Compound  Symmetry  Case  Method  Remark  Result
La-123 (Cu3LaBa2O7)  -  +3% uniaxial strain along [001], other dimensions held  PBEsol  -  E_strained − E_unstrained 5.472 meV atom⁻¹
CsRbO  F-43m  -0.5% biaxial strain in the (001) plane  PBE  -  E_strained − E_unstrained 0.278 meV atom⁻¹; avg. in-plane stress (+ = tension) -0.303 GPa
ordered Ge0.25Si0.75O2  C2  +1% biaxial strain in the (001) plane  MACE-MPA-0+D3(BJ) (machine-learned potential)  -  E_strained − E_unstrained 0.540 meV atom⁻¹; avg. in-plane stress (+ = tension) 0.594 GPa
Sn3In  Fm-3m  -0.8% uniaxial strain along [111]  MACE-MPA-0 (machine-learned potential)  -  E_strained − E_unstrained 0.204 meV atom⁻¹; uniaxial normal stress (compression negative) -0.302 GPa
TiCa2GeN4  I-4  -1% biaxial strain in the (001) plane  PET-OMat-S+D3(BJ) (machine-learned potential)  -  E_strained − E_unstrained 0.475 meV atom⁻¹; avg. in-plane stress (+ = tension) -0.540 GPa
ZrCl4  P2/c  +1.2% uniaxial strain along [100]  PBE+D3(BJ)  -  E_strained − E_unstrained 0.063 meV atom⁻¹; uniaxial normal stress (compression negative) 0.140 GPa
ordered Sn0.2Ge0.1Si0.7  Imm2  +3% shear strain between [001] and [100]  PET-MAD-S 1.6 (machine-learned potential)  -  E_strained − E_unstrained 3.267 meV atom⁻¹; tangential stress 1.552 GPa
cubic BaTiO3  Pm-3m  -1.6% biaxial strain in the (001) plane  PET-MAD-S 1.6 (machine-learned potential)  -  E_strained − E_unstrained 7.166 meV atom⁻¹; avg. in-plane stress (+ = tension) -5.795 GPa
GeSbSe  Pnna  +1.5% biaxial strain in the (001) plane  PBE+D3(BJ)  -  E_strained − E_unstrained 2.354 meV atom⁻¹; avg. in-plane stress (+ = tension) 0.901 GPa
C  -  two-dimensional (2D) nanosheet, +1% uniaxial strain in its plane, at right angles to a shortest lattice vector  PW91  doubtful: the k-mesh, or the interpolation on it, may be too coarse  E_strained − E_unstrained 1.919 meV atom⁻¹; uniaxial stress (tension positive) 2.769 N/m
Ga3AlO6  Cm  +1.6% biaxial strain in the (001) plane  GFN1-xTB (tight binding)  -  E_strained − E_unstrained 4.307 meV atom⁻¹; avg. in-plane stress (+ = tension) 3.799 GPa
Al3GaP3As  R3m  +2.4% uniaxial strain along [0001]  MACE-MPA-0 (machine-learned potential)  -  E_strained − E_unstrained 5.482 meV atom⁻¹; uniaxial normal stress (compression negative) 3.423 GPa
AlGa2P3  P3m1  +2% uniaxial strain along [0001], other dimensions held  LDA  -  E_strained − E_unstrained 4.242 meV atom⁻¹; uniaxial normal stress (compression negative) 3.444 GPa
GeBiSbTe4  -  two-dimensional (2D) nanosheet, +2.4% biaxial strain in its plane  PBE  -  E_strained − E_unstrained 7.656 meV atom⁻¹; mean normal membrane stress (tension positive) 2.239 N/m
Fe6Co6PtNi  P4mm  +3% uniaxial strain along [100], other dimensions held  EAM (force field)  -  E_strained − E_unstrained 6.931 meV atom⁻¹; uniaxial normal stress (compression negative) 6.288 GPa
2H-Ag  -  +0.5% uniaxial strain along [0001]  PET-OMAD-S (machine-learned potential)  -  E_strained − E_unstrained 0.192 meV atom⁻¹; uniaxial normal stress (compression negative) 0.773 GPa
AlGa2InO6  Cm  +1% biaxial strain in the (100) plane  PBE  -  E_strained − E_unstrained 1.574 meV atom⁻¹; avg. in-plane stress (+ = tension) 2.331 GPa
PtRb2S2  Immm  +1.5% biaxial strain in the (001) plane  PET-OMAD-S (machine-learned potential)  -  E_strained − E_unstrained 3.552 meV atom⁻¹; avg. in-plane stress (+ = tension) 1.443 GPa
RhRu3  Pm-3m  +3% biaxial strain in the (110) plane  PET-MAD-S 1.6 (machine-learned potential)  -  E_strained − E_unstrained 40.23 meV atom⁻¹; avg. in-plane stress (+ = tension) 15.04 GPa
PtNiPdFe  P4/mmm  +2.4% biaxial strain in the (001) plane, other dimensions held  EAM (force field)  -  E_strained − E_unstrained 17.64 meV atom⁻¹; avg. in-plane stress (+ = tension) 8.415 GPa
Ta2NiO6  P-1  -2% biaxial strain in the (001) plane  PET-OMat-S (machine-learned potential)  -  E_strained − E_unstrained 5.363 meV atom⁻¹; avg. in-plane stress (+ = tension) -3.371 GPa
15R-ZnS  R3m  -1% biaxial strain in the (0001) plane  PET-OMAD-S (machine-learned potential)  -  E_strained − E_unstrained 1.948 meV atom⁻¹; avg. in-plane stress (+ = tension) -1.629 GPa
chalcopyrite MgSiN2  I-42d  -3.6% biaxial strain in the (001) plane  PBEsol  -  E_strained − E_unstrained 15.60 meV atom⁻¹; avg. in-plane stress (+ = tension) -6.826 GPa
PbBeAs2  R3m  -2.4% uniaxial strain along [11-20]  PET-OMAD-S (machine-learned potential)  -  E_strained − E_unstrained 3.430 meV atom⁻¹; uniaxial normal stress (compression negative) -1.978 GPa
Al2AsSb  R3m  +2% uniaxial strain along [11-20]  LDA  -  E_strained − E_unstrained 2.726 meV atom⁻¹; uniaxial normal stress (compression negative) 1.758 GPa
Au2Cs2Br5Cl  Fmm2  +3% biaxial strain in the (001) plane  PBE  -  E_strained − E_unstrained 3.469 meV atom⁻¹; avg. in-plane stress (+ = tension) 0.508 GPa
Sb4S3Te3  C2/m  +2.4% uniaxial strain along [001]  PBE+D3(BJ)  -  E_strained − E_unstrained 2.582 meV atom⁻¹; uniaxial normal stress (compression negative) 1.246 GPa
InCuAu  Cmcm  +1% biaxial strain in the (001) plane  PET-MAD-S 1.6 (machine-learned potential)  -  E_strained − E_unstrained 1.220 meV atom⁻¹; avg. in-plane stress (+ = tension) 1.123 GPa
Ni4GeSi3  Pm  -2% biaxial strain in the (001) plane  MACE-MPA-0 (machine-learned potential)  -  E_strained − E_unstrained 7.744 meV atom⁻¹; avg. in-plane stress (+ = tension) -5.110 GPa
GaBi2ScO6  R3  -0.5% uniaxial strain along [0001]  PBE  -  E_strained − E_unstrained 0.145 meV atom⁻¹; uniaxial normal stress (compression negative) -0.671 GPa
AlGa2ScO6  R3  +1.5% shear strain between [0001] and [11-20]  SevenNet-l3i5 (machine-learned potential)  -  E_strained − E_unstrained 0.546 meV atom⁻¹; tangential stress 1.134 GPa
ScInO3  R32  +2.25% shear strain between [1-100] and [0001]  LDA  -  E_strained − E_unstrained 1.343 meV atom⁻¹; tangential stress 1.596 GPa